Computed values

[GGA-PBE] TiPdAlAs (space group Pmn21), (100) surface, 9.0 Å film: density of states within about 0.2 eV of the Fermi energy = 0.765 states/eV per atom
[r²SCAN+rVV10] 3R-NbS2: density of states within about 0.2 eV of the Fermi energy = 0.922 states/eV per atom, average v_F = 2.177 10⁵ m/s
[GGA-PBE] Fe2CoNi(110) slab (space group P4/mmm), t_film = 5.1 Å: density of states within about 0.2 eV of the Fermi energy = 1.127 states/eV per atom, DOS spin polarization near E_F = -57.78 %, highest spin moment of any atom = 2.860 μB
[GGA-PBEsol] Ti2OS2(11-20) slab (space group P-6m2), t_film = 5.0 Å: density of states within about 0.2 eV of the Fermi energy = 0.378 states/eV per atom
[GGA-PBE] orthorhombic Cu2GeSe3(010) slab, t_film = 5.9 Å: density of states within about 0.2 eV of the Fermi energy = 0.256 states/eV per atom
[WC] SrSnP, (001)-cut slab, about 9 Å thick, orientation given in the ordered crystal's axes, with silicon in place of the outermost tin: density of states within about 0.2 eV of the Fermi energy = 0.540 states/eV per atom
[WC] TiIrSi2(001) slab (space group P2_1/m), t_film = 12.0 Å: density of states within about 0.2 eV of the Fermi energy = 0.560 states/eV per atom
[GGA-PBE] mitrofanovite Pt3Te4(10-11) slab, t_film = 3.5 Å: density of states within about 0.2 eV of the Fermi energy = 0.285 states/eV per atom
[GGA-PBE] Fe2CoNiB2 (space group Fmm2): density of states within about 0.2 eV of the Fermi energy = 0.900 states/eV per atom, DOS spin polarization near E_F = -35.69 %, highest spin moment of any atom = 1.844 μB
[GGA-PBEsol] tetrataenite (NiFe), (110) surface plane, t_film = 5.3 Å (remark: doubtful: the k-mesh, or the interpolation on it, may be too coarse): density of states within about 0.2 eV of the Fermi energy = 1.012 states/eV per atom, DOS spin polarization near E_F = -66.98 %
[r²SCAN] SrHf5(110) slab (space group P2/m), t_film = 11.1 Å: density of states within about 0.2 eV of the Fermi energy = 1.197 states/eV per atom
[revPBE] CoNiGeSi (space group P21): density of states within about 0.2 eV of the Fermi energy = 0.449 states/eV per atom
[DFT-LDA] RuWN2 (space group P3m1), (11-20) surface, 4.2 Å film: density of states within about 0.2 eV of the Fermi energy = 0.478 states/eV per atom
[GGA-PBEsol] MnFeNi (space group Pmmm) (remark: doubtful): density of states within about 0.2 eV of the Fermi energy = 1.192 states/eV per atom, DOS spin polarization near E_F = 31.79 %, highest spin moment of any atom = 2.322 μB
[PBE+D3(BJ)] GeSi5C2 (space group R3m): density of states within about 0.2 eV of the Fermi energy = 0.229 states/eV per atom
[GGA-PBEsol] EuMnCoAs2(100) slab (space group I-4m2), t_film = 3.9 Å (remark: doubtful): density of states within about 0.2 eV of the Fermi energy = 1.020 states/eV per atom, DOS spin polarization near E_F = 72.82 %, highest spin moment of any atom = 6.649 μB